Relaxed structures from a DFT study of the reaction N-H* + N-B(NH2)2* → (N)2B(NH2)* + NH3 (condensation; following N-H* + BCl3 → N-BCl2* + HCl and then N-BCl2* + NH3 → N-BCl(NH2)* + HCl and then N-BCl(NH2)* + NH3 → N-B(NH2)2* + HCl; the grafted B is bonded to one NH of the surface) on β-Si3N4(0001) with 6.0 NH2 and 6.0 NH per nm²

They can include metastable forms, forms that only their symmetry keeps from distorting, and reference structures, such as a clean host or a free molecule. Many lattices were held, and may come from another functional. Learned potentials proposed many of the starting structures, and made any amorphous part.

A slab (1 B, 48 H, 71 N and 45 Si atoms), relaxed in r2SCAN+rVV10 with the first 60 atoms held:
165
Lattice="13.1581 0 0 -6.5791 11.3953 0 0 0 25" pbc="T T F"
H 10.907 0.976 6
H 6.859 1.361 6
H 1.971 1.461 6
H 4.328 4.775 6
H 0.28 5.159 6
H 8.55 5.26 6
H -2.251 8.573 6
H 6.859 8.958 6
H 1.971 9.058 6
H 4.546 1.866 6.36
H -0.657 2.727 6.36
H 9.268 3.005 6.359
H -2.033 5.664 6.36
H 5.922 6.525 6.36
H 2.69 6.803 6.359
H 4.546 9.463 6.36
H -0.657 10.323 6.36
H -3.89 10.602 6.359
N 8.772 0 7.197
Si 10.487 0.212 7.197
Si 7.731 1.378 7.197
Si 1.52 2.207 7.197
N -0.203 2.392 7.197
N 4.609 2.426 7.197
N 8.752 2.779 7.197
N 2.193 3.798 7.197
Si 3.908 4.011 7.197
Si 1.152 5.177 7.197
Si 8.099 6.006 7.197
N -1.97 6.225 7.197
N 6.376 6.19 7.197
N 2.173 6.577 7.197
N -4.386 7.597 7.197
Si -2.672 7.809 7.197
Si 7.731 8.975 7.197
Si 1.52 9.804 7.197
N -0.203 9.989 7.197
N 4.609 10.023 7.197
N -4.406 10.375 7.197
N 4.386 0 8.649
N 10.985 1.02 8.649
N 1.97 1.372 8.649
N 6.782 1.406 8.649
Si 5.059 1.591 8.649
Si -1.152 2.42 8.649
Si 9.251 3.586 8.649
N -2.193 3.798 8.649
N 4.406 4.818 8.649
N 0.203 5.205 8.649
N 8.549 5.171 8.649
Si -1.52 5.39 8.649
Si 5.427 6.218 8.649
Si 2.672 7.384 8.649
N 4.386 7.597 8.649
N -2.173 8.617 8.649
N 1.97 8.969 8.649
N 6.782 9.003 8.649
Si 5.059 9.188 8.649
Si -1.152 10.017 8.649
Si -3.908 11.183 8.649
N 8.78 0.009 10.113
Si 10.506 0.189 10.105
Si 7.746 1.394 10.094
Si 1.506 2.205 10.097
N -0.216 2.383 10.09
N 4.614 2.417 10.09
N 8.762 2.797 10.094
N 2.191 3.793 10.124
Si 3.907 4 10.099
Si 1.153 5.178 10.096
Si 8.099 6.017 10.097
N -1.968 6.213 10.093
N 6.37 6.195 10.094
N 2.182 6.574 10.088
N -4.394 7.618 10.143
Si -2.666 7.804 10.104
Si 7.714 9.002 10.122
Si 1.515 9.815 10.086
N -0.211 9.993 10.092
N 4.617 9.995 10.128
N -4.404 10.395 10.097
N 6.797 1.44 11.542
Si 5.085 1.591 11.543
N 0.207 5.181 11.54
N 8.581 5.2 11.54
Si -1.506 5.371 11.546
Si 5.418 6.205 11.541
Si 2.659 7.395 11.538
N 1.976 8.985 11.518
Si -3.882 11.205 11.543
N 4.414 -0.001 11.642
N 11.032 0.964 11.564
N 1.971 1.378 11.55
Si -1.155 2.394 11.554
Si 9.251 3.612 11.55
N 10.97 3.781 11.642
N 4.39 4.811 11.556
N 4.381 7.584 11.628
N -2.146 8.596 11.559
N 6.77 9.047 11.605
Si -1.135 9.999 11.564
Si 5.022 9.193 11.653
N -0.134 2.443 12.926
N 4.572 2.452 12.928
N 8.738 2.776 12.946
N -2.006 6.236 12.935
N 6.439 6.17 12.908
N 2.146 6.548 12.932
N -4.342 10.321 12.92
Si 10.488 0.206 13.033
Si 7.729 1.401 12.996
Si 1.556 2.223 13.002
Si 3.895 4.016 13.011
Si 1.143 5.18 13.004
Si 8.128 6.006 13.008
Si -2.664 7.811 13.013
Si 7.772 8.975 13.014
Si 1.583 9.844 12.97
N -0.125 10 12.957
N 8.775 0.056 13.104
N 4.43 9.952 13.109
N 2.195 3.82 13.161
N -4.372 7.594 13.167
H 4.145 1.82 13.607
H 9.527 2.664 13.591
H -0.454 3.162 13.577
H -2.432 5.604 13.614
H -3.573 10.259 13.589
H -0.437 10.728 13.605
H 2.042 7.252 13.683
H 5.92 6.008 13.764
H 4.192 7.135 13.924
N 10.927 1.248 14.347
N 2.265 8.981 14.277
N 6.73 1.278 14.406
N 2.129 1.391 14.405
H 11.904 1.514 14.373
N 0.156 5.116 14.42
N 8.651 5.196 14.436
N -2.223 8.711 14.422
B 3.77 9.241 14.425
H 1.855 0.422 14.502
N 4.453 4.777 14.481
H -0.527 5.852 14.542
H -1.244 8.95 14.51
N 6.894 9.087 14.514
H 6.327 9.93 14.548
H 6.024 1.984 14.556
H 8.41 4.223 14.561
N 4.467 7.821 14.624
H 5.498 7.972 14.617
H 5.28 4.349 14.883
H 3.734 4.834 15.19
H 1.774 9.049 15.162
H 10.627 0.915 15.25
H 7.232 1.057 15.257
H 2.024 1.9 15.273
H 0.653 4.919 15.278
H 8.606 5.731 15.292
H -2.596 8.343 15.288
H 7.532 9.071 15.304
H 4.184 7.48 15.538
N 3.986 9.917 15.773
H 4.898 10.307 15.978
H 3.291 10.618 15.991

A slab (1 B, 45 H, 70 N and 45 Si atoms), relaxed in r2SCAN+rVV10 with the first 60 atoms held:
161
Lattice="13.1581 0 0 -6.5791 11.3953 0 0 0 25" pbc="T T F"
H 10.907 0.976 6
H 6.859 1.361 6
H 1.971 1.461 6
H 4.328 4.775 6
H 0.28 5.159 6
H 8.55 5.26 6
H -2.251 8.573 6
H 6.859 8.958 6
H 1.971 9.058 6
H 4.546 1.866 6.36
H -0.657 2.727 6.36
H 9.268 3.005 6.359
H -2.033 5.664 6.36
H 5.922 6.525 6.36
H 2.69 6.803 6.359
H 4.546 9.463 6.36
H -0.657 10.323 6.36
H -3.89 10.602 6.359
N 8.772 0 7.197
Si 10.487 0.212 7.197
Si 7.731 1.378 7.197
Si 1.52 2.207 7.197
N -0.203 2.392 7.197
N 4.609 2.426 7.197
N 8.752 2.779 7.197
N 2.193 3.798 7.197
Si 3.908 4.011 7.197
Si 1.152 5.177 7.197
Si 8.099 6.006 7.197
N -1.97 6.225 7.197
N 6.376 6.19 7.197
N 2.173 6.577 7.197
N -4.386 7.597 7.197
Si -2.672 7.809 7.197
Si 7.731 8.975 7.197
Si 1.52 9.804 7.197
N -0.203 9.989 7.197
N 4.609 10.023 7.197
N -4.406 10.375 7.197
N 4.386 0 8.649
N 10.985 1.02 8.649
N 1.97 1.372 8.649
N 6.782 1.406 8.649
Si 5.059 1.591 8.649
Si -1.152 2.42 8.649
Si 9.251 3.586 8.649
N -2.193 3.798 8.649
N 4.406 4.818 8.649
N 0.203 5.205 8.649
N 8.549 5.171 8.649
Si -1.52 5.39 8.649
Si 5.427 6.218 8.649
Si 2.672 7.384 8.649
N 4.386 7.597 8.649
N -2.173 8.617 8.649
N 1.97 8.969 8.649
N 6.782 9.003 8.649
Si 5.059 9.188 8.649
Si -1.152 10.017 8.649
Si -3.908 11.183 8.649
N 8.781 0.007 10.107
Si 10.505 0.189 10.106
Si 7.748 1.395 10.093
Si 1.506 2.207 10.1
N -0.219 2.384 10.096
N 4.615 2.414 10.09
N 8.767 2.798 10.098
N 2.192 3.796 10.128
Si 3.912 3.997 10.1
Si 1.158 5.184 10.099
Si 8.087 6.013 10.102
N -1.969 6.208 10.096
N 6.361 6.193 10.095
N 2.177 6.583 10.085
N -4.393 7.61 10.145
Si -2.665 7.799 10.105
Si 7.724 9 10.118
Si 1.51 9.816 10.077
N -0.213 9.994 10.09
N 4.621 9.996 10.125
N -4.396 10.391 10.092
N 1.968 1.376 11.549
N 6.805 1.444 11.542
Si 5.092 1.594 11.545
Si 5.409 6.202 11.55
Si 2.653 7.399 11.54
N 1.955 8.978 11.504
Si -3.868 11.212 11.53
N 4.426 0 11.629
N 11.035 0.952 11.576
Si -1.156 2.389 11.564
Si 9.247 3.613 11.559
N 10.969 3.782 11.646
N 4.413 4.792 11.558
N 0.215 5.206 11.551
N 8.533 5.187 11.559
Si -1.502 5.372 11.553
N 4.375 7.582 11.628
N -2.144 8.591 11.559
N 6.786 9.056 11.606
Si 5.048 9.174 11.622
Si -1.136 9.994 11.562
N -0.147 2.41 12.943
N 4.571 2.442 12.93
N -2.014 6.234 12.937
N 6.418 6.231 12.93
N 2.165 6.516 12.919
N -4.31 10.328 12.903
Si 10.48 0.181 13.03
Si 7.733 1.392 12.997
Si 1.55 2.2 13.016
N 8.75 2.762 12.952
Si 3.902 4.011 13.018
Si 1.148 5.154 13.013
Si 8.112 6.024 13.022
Si -2.663 7.812 13.019
Si 7.793 9.002 13.019
Si 1.569 9.84 12.954
N -0.132 9.981 12.965
N 8.774 0.041 13.068
N 4.444 9.922 13.076
N 2.197 3.79 13.182
N -4.371 7.604 13.174
H 4.166 1.805 13.616
H 9.517 2.684 13.622
H -0.473 3.108 13.615
H -2.44 5.604 13.619
H 2.899 6.525 13.626
H -3.552 10.283 13.583
H -0.444 10.703 13.62
H 5.983 6.786 13.663
B 3.785 9.048 14.125
N 2.353 9.094 14.278
N 10.922 1.092 14.429
N 6.742 1.265 14.407
N 2.116 1.361 14.417
N 4.355 4.869 14.45
N 0.146 5.074 14.42
N 8.662 5.201 14.437
N -2.225 8.706 14.433
H 1.835 0.395 14.521
H 11.898 1.341 14.526
N 6.982 9.142 14.543
H 6.079 2.004 14.59
H 8.371 4.241 14.565
H 5.344 5.024 14.593
H -0.523 5.819 14.557
H -1.246 8.932 14.55
H 6.379 9.955 14.629
H 1.928 8.321 14.767
N 4.495 8.157 14.952
H 5.509 8.186 15.01
H 7.238 0.987 15.245
H 10.545 0.725 15.295
H 2.011 1.873 15.283
H 3.928 4.488 15.286
H 0.641 4.856 15.275
H 8.586 5.736 15.293
H -2.625 8.344 15.29
H 7.659 9.144 15.299
H 4.021 7.535 15.585

A slab (1 B, 45 H, 70 N and 45 Si atoms), relaxed in r2SCAN+rVV10 with the first 60 atoms held:
161
Lattice="13.1581 0 0 -6.5791 11.3953 0 0 0 25" pbc="T T F"
H 10.907 0.976 6
H 6.859 1.361 6
H 1.971 1.461 6
H 4.328 4.775 6
H 0.28 5.159 6
H 8.55 5.26 6
H -2.251 8.573 6
H 6.859 8.958 6
H 1.971 9.058 6
H 4.546 1.866 6.36
H -0.657 2.727 6.36
H 9.268 3.005 6.359
H -2.033 5.664 6.36
H 5.922 6.525 6.36
H 2.69 6.803 6.359
H 4.546 9.463 6.36
H -0.657 10.323 6.36
H -3.89 10.602 6.359
N 8.772 0 7.197
Si 10.487 0.212 7.197
Si 7.731 1.378 7.197
Si 1.52 2.207 7.197
N -0.203 2.392 7.197
N 4.609 2.426 7.197
N 8.752 2.779 7.197
N 2.193 3.798 7.197
Si 3.908 4.011 7.197
Si 1.152 5.177 7.197
Si 8.099 6.006 7.197
N -1.97 6.225 7.197
N 6.376 6.19 7.197
N 2.173 6.577 7.197
N -4.386 7.597 7.197
Si -2.672 7.809 7.197
Si 7.731 8.975 7.197
Si 1.52 9.804 7.197
N -0.203 9.989 7.197
N 4.609 10.023 7.197
N -4.406 10.375 7.197
N 4.386 0 8.649
N 10.985 1.02 8.649
N 1.97 1.372 8.649
N 6.782 1.406 8.649
Si 5.059 1.591 8.649
Si -1.152 2.42 8.649
Si 9.251 3.586 8.649
N -2.193 3.798 8.649
N 4.406 4.818 8.649
N 0.203 5.205 8.649
N 8.549 5.171 8.649
Si -1.52 5.39 8.649
Si 5.427 6.218 8.649
Si 2.672 7.384 8.649
N 4.386 7.597 8.649
N -2.173 8.617 8.649
N 1.97 8.969 8.649
N 6.782 9.003 8.649
Si 5.059 9.188 8.649
Si -1.152 10.017 8.649
Si -3.908 11.183 8.649
N 8.781 0.007 10.107
Si 10.504 0.189 10.105
Si 7.748 1.395 10.093
Si 1.506 2.207 10.1
N -0.219 2.384 10.096
N 4.615 2.414 10.09
N 8.767 2.797 10.098
N 2.192 3.796 10.129
Si 3.912 3.997 10.1
Si 1.158 5.183 10.099
Si 8.087 6.013 10.102
N -1.969 6.207 10.096
N 6.361 6.193 10.095
N 2.176 6.582 10.085
N -4.393 7.61 10.144
Si -2.665 7.799 10.105
Si 7.724 9 10.118
Si 1.51 9.816 10.077
N -0.213 9.994 10.09
N 4.621 9.996 10.125
N -4.396 10.391 10.092
N 1.969 1.376 11.549
N 6.805 1.443 11.541
Si 5.092 1.593 11.545
Si 5.409 6.201 11.55
Si 2.652 7.399 11.54
N 1.955 8.978 11.505
Si -3.869 11.212 11.53
N 4.426 0 11.63
N 11.034 0.952 11.576
Si -1.156 2.388 11.564
Si 9.247 3.613 11.559
N 10.969 3.782 11.646
N 4.413 4.792 11.557
N 0.215 5.205 11.551
N 8.534 5.187 11.559
Si -1.502 5.372 11.553
N 4.375 7.581 11.628
N -2.144 8.591 11.559
N 6.786 9.056 11.605
Si 5.048 9.174 11.622
Si -1.136 9.994 11.563
N -0.147 2.409 12.943
N 4.573 2.443 12.93
N -2.013 6.234 12.937
N 6.418 6.23 12.929
N 2.164 6.516 12.919
N -4.311 10.328 12.903
Si 10.479 0.181 13.03
Si 7.733 1.392 12.997
Si 1.549 2.2 13.015
N 8.749 2.763 12.952
Si 3.902 4.011 13.018
Si 1.148 5.153 13.013
Si 8.112 6.023 13.022
Si -2.662 7.812 13.019
Si 7.793 9.001 13.018
Si 1.569 9.84 12.954
N -0.133 9.981 12.965
N 8.773 0.041 13.066
N 4.444 9.922 13.076
N 2.198 3.79 13.181
N -4.371 7.604 13.173
H 4.167 1.806 13.617
H 9.515 2.685 13.623
H -0.475 3.105 13.616
H -2.436 5.604 13.62
H 2.898 6.524 13.626
H -3.553 10.282 13.582
H -0.444 10.704 13.62
H 5.984 6.785 13.663
B 3.785 9.049 14.125
N 2.352 9.095 14.278
N 10.919 1.092 14.43
N 6.744 1.263 14.408
N 2.115 1.361 14.417
N 0.148 5.073 14.421
N 8.661 5.202 14.439
N -2.226 8.706 14.434
H 1.837 0.394 14.521
H 11.896 1.334 14.534
N 4.352 4.87 14.45
N 6.981 9.138 14.543
H 6.082 2.003 14.595
H 8.368 4.244 14.572
H 5.341 5.023 14.599
H -0.518 5.822 14.56
H -1.248 8.933 14.553
H 6.378 9.951 14.63
H 1.927 8.323 14.769
N 4.493 8.158 14.954
H 5.507 8.183 15.01
H 7.241 0.981 15.243
H 10.533 0.729 15.293
H 2.011 1.874 15.283
H 3.92 4.492 15.284
H 0.646 4.856 15.274
H 8.595 5.74 15.293
H -2.629 8.347 15.29
H 7.658 9.139 15.299
H 4.018 7.537 15.587

A slab (1 B, 45 H, 70 N and 45 Si atoms), relaxed in r2SCAN+rVV10 with the first 60 atoms held:
161
Lattice="13.1581 0 0 -6.5791 11.3953 0 0 0 25" pbc="T T F"
H 10.907 0.976 6
H 6.859 1.361 6
H 1.971 1.461 6
H 4.328 4.775 6
H 0.28 5.159 6
H 8.55 5.26 6
H -2.251 8.573 6
H 6.859 8.958 6
H 1.971 9.058 6
H 4.546 1.866 6.36
H -0.657 2.727 6.36
H 9.268 3.005 6.359
H -2.033 5.664 6.36
H 5.922 6.525 6.36
H 2.69 6.803 6.359
H 4.546 9.463 6.36
H -0.657 10.323 6.36
H -3.89 10.602 6.359
N 8.772 0 7.197
Si 10.487 0.212 7.197
Si 7.731 1.378 7.197
Si 1.52 2.207 7.197
N -0.203 2.392 7.197
N 4.609 2.426 7.197
N 8.752 2.779 7.197
N 2.193 3.798 7.197
Si 3.908 4.011 7.197
Si 1.152 5.177 7.197
Si 8.099 6.006 7.197
N -1.97 6.225 7.197
N 6.376 6.19 7.197
N 2.173 6.577 7.197
N -4.386 7.597 7.197
Si -2.672 7.809 7.197
Si 7.731 8.975 7.197
Si 1.52 9.804 7.197
N -0.203 9.989 7.197
N 4.609 10.023 7.197
N -4.406 10.375 7.197
N 4.386 0 8.649
N 10.985 1.02 8.649
N 1.97 1.372 8.649
N 6.782 1.406 8.649
Si 5.059 1.591 8.649
Si -1.152 2.42 8.649
Si 9.251 3.586 8.649
N -2.193 3.798 8.649
N 4.406 4.818 8.649
N 0.203 5.205 8.649
N 8.549 5.171 8.649
Si -1.52 5.39 8.649
Si 5.427 6.218 8.649
Si 2.672 7.384 8.649
N 4.386 7.597 8.649
N -2.173 8.617 8.649
N 1.97 8.969 8.649
N 6.782 9.003 8.649
Si 5.059 9.188 8.649
Si -1.152 10.017 8.649
Si -3.908 11.183 8.649
N 8.781 0.007 10.106
Si 10.505 0.189 10.105
Si 7.748 1.396 10.093
Si 1.506 2.207 10.1
N -0.219 2.384 10.096
N 4.615 2.414 10.09
N 8.767 2.798 10.098
N 2.192 3.796 10.129
Si 3.911 3.997 10.1
Si 1.158 5.184 10.099
Si 8.087 6.013 10.102
N -1.969 6.208 10.096
N 6.362 6.193 10.095
N 2.176 6.583 10.085
N -4.393 7.61 10.145
Si -2.665 7.799 10.105
Si 7.724 9 10.118
Si 1.51 9.816 10.077
N -0.213 9.994 10.09
N 4.622 9.996 10.124
N -4.396 10.391 10.092
N 1.968 1.375 11.549
N 6.805 1.443 11.541
Si 5.092 1.593 11.545
Si 5.408 6.202 11.549
Si 2.652 7.399 11.54
N 1.955 8.978 11.505
Si -3.869 11.212 11.53
N 4.426 0 11.63
N 11.033 0.953 11.576
Si -1.157 2.389 11.564
Si 9.247 3.614 11.56
N 10.969 3.783 11.646
N 4.412 4.792 11.557
N 0.215 5.206 11.551
N 8.533 5.187 11.56
Si -1.502 5.372 11.553
N 4.375 7.582 11.626
N -2.144 8.591 11.56
N 6.786 9.056 11.606
Si 5.048 9.174 11.622
Si -1.136 9.994 11.563
N -0.147 2.411 12.942
N 4.573 2.443 12.93
N -2.015 6.233 12.938
N 6.417 6.231 12.93
N 2.166 6.516 12.918
N -4.311 10.328 12.903
Si 10.48 0.181 13.03
Si 7.734 1.392 12.997
Si 1.549 2.2 13.015
N 8.751 2.762 12.953
Si 3.902 4.01 13.017
Si 1.149 5.153 13.013
Si 8.11 6.024 13.022
Si -2.663 7.811 13.018
Si 7.793 9.002 13.019
Si 1.57 9.84 12.955
N -0.132 9.984 12.965
N 8.774 0.04 13.068
N 4.444 9.921 13.076
N 2.198 3.79 13.181
N -4.372 7.604 13.174
H 4.171 1.806 13.618
H 9.52 2.681 13.621
H -0.473 3.109 13.614
H -2.442 5.603 13.618
H 2.901 6.521 13.624
H -3.552 10.282 13.583
H -0.442 10.707 13.619
H 5.978 6.783 13.664
B 3.786 9.046 14.124
N 2.353 9.092 14.278
N 10.924 1.093 14.428
N 6.743 1.264 14.407
N 2.114 1.362 14.418
N 4.354 4.869 14.45
N 0.147 5.075 14.42
N 8.659 5.202 14.438
N -2.224 8.706 14.433
H 1.834 0.397 14.527
H 11.901 1.341 14.522
H -1.245 8.934 14.542
N 6.984 9.142 14.546
H 6.085 2.008 14.594
H 8.371 4.241 14.564
H 5.343 5.024 14.595
H -0.522 5.82 14.556
H 6.383 9.957 14.632
H 1.928 8.315 14.762
N 4.498 8.151 14.945
H 5.512 8.189 15.005
H 7.24 0.982 15.243
H 10.548 0.729 15.295
H 2.008 1.88 15.282
H 3.926 4.487 15.284
H 0.642 4.858 15.275
H 8.587 5.736 15.294
H -2.614 8.337 15.291
H 7.665 9.148 15.298
H 4.027 7.53 15.581
